Q: What does r2SCAN give for Ca5Ga3 [Fmmm]?
A: The a-axis length is 11.20 Å, the b-axis length is 11.21 Å and the lattice parameter c is 14.85 Å.

Q: What does OFR2 give for Lu<sub>Zr</sub> in CdI2-type zirconium ditelluride (on 1 of 9 sublattice sites)?
A: The DOS near E<sub>F</sub> (about ±0.4 eV) is 0.241 states/eV per atom.

Task: estimate the r2SCAN result for RuVMoZr<sub>3</sub>Si<sub>3</sub> [#6].
Answer: theoretical density 6.797 g/cm3, mean nearest-neighbour (NN) spacing 2.599 Å, a-axis length 6.928 Å, b-axis length 3.532 Å, lattice parameter c 6.956 Å and conventional-cell β 119.6 deg

Q: What does LDA give for Te<sub>Sb</sub> (site 3 of 4) in In<sub>6</sub>PAsSb<sub>4</sub> [#1] (on 1 of 8 sublattice sites)?
A: The calculated ε(lowest unoccupied) − ε(highest occupied) is 0.000 eV.

Q: What does HSE06 give for Sr substituting for Ba (site 2 of 2) in Ba3HfSn2O9 [P-3m1] (1 in 9)?
A: The calculated maximum bandgap in the neighbourhood of the Fermi energy is 4.463 eV and the calculated ε(lowest unoccupied) − ε(highest occupied) is 4.463 eV.

Task: estimate the HISS result for a (001)-oriented surface of Ni<sub>5</sub>GeAs<sub>2</sub> [#71] (t<sub>film</sub> = 5.6 Å) (remark: doubtful: it includes the strain energy of another functional's geometry).
Answer: surface formation energy 1.44 J/m²

Task: estimate the PET-OMat-S (machine-learned potential) result for AlFe<sub>2</sub>MnNb<sub>2</sub> [#63].
Answer: shear sound speed (polycrystalline) 3.356 km s⁻¹ and elastic-constant Debye temperature T<sub>D</sub> 464.6 K

Q: What does r2SCAN give for neutral Ti<sub>Ta</sub> (site 1 of 2) in TaTiC [#160] (24-atom host supercell)?
A: The mean outward displacement of first-shell atoms from the defect site is -0.010 Å and the maximum host-atom displacement Δr<sub>max</sub> is 0.016 Å.